Calculated properties

Within r2SCAN with HSE06 band edges, a vacancy on the O sublattice (V_O) in NaBS2O8 (space group P2/c) (site 4g at 0.33 0.34 0.81) (remark: further charges may be stable) is found to have a transition level ε(0/+2) measured from the VBM of 2.05 eV and a transition level ε(0/+2) measured down from the CBM of 6.20 eV.

Within HSE06, an Y–Al defect pair (Y_Hf–Al_Zr) in ordered Hf0.5Zr0.5O2 (space group Pc) (an ordered alloy) is found to have a metastable transition level ε(-1/0) measured from the VBM of 1.73 eV, a metastable transition level ε(-1/0) measured down from the CBM of 3.86 eV, a metastable transition level ε(-2/-1) measured from the VBM of 1.24 eV and a metastable transition level ε(-2/-1) measured down from the CBM of 4.34 eV.